According to r²SCAN, a neutral Cu vacancy in Ag5CuSn2 [Fmm2] (32-atom cell, from the pure elements) has an energy of formation of 0.09 eV.
At the MACE-MPA-0 (machine-learned potential) level, a neutral N interstitial in Y6ScAlN8 [R-3m] (48-atom cell, from the pure elements) shows an energy of formation of 1.20 eV.